| formula | space group | method | mean Bader charge (Sr) [e] | mean Bader charge (Pt) [e] | mean Bader charge (Al) [e] |
|---|---|---|---|---|---|
| Sr₄Pt₉Al₁₃ | P-6m2, No. 187 | r2SCAN meta-GGA | 1.39 | -3.18 | 1.78 |